According to r2SCAN+rVV10, hexagonal LuHSe in P6̄m2, hexagonal has a formation energy per atom of -1.6 eV/atom.
At the r2SCAN+U level, orthorhombic LaMoO₃ in Pnma, orthorhombic shows a computed band-gap energy of 3.0 eV.
According to r2SCAN+rVV10, hexagonal ordered K₂.₅Na₀.₅P in P6̄m2, hexagonal has a ρ_calc of 1.81 g/cm³ and a cohesive energy per atom of 1.98 eV/atom.
According to r2SCAN, tetragonal EuTaO₂N in P4/mmm, tetragonal has a maximum local moment m_max of 6.73 μB, a magnetisation μ_0M of 0.00 T, an unsigned degree of spin polarisation at E_F of 0.0 % and an energy of the lowest non-ferromagnetic order relative to the ferromagnetic state of -7 meV per magnetic atom.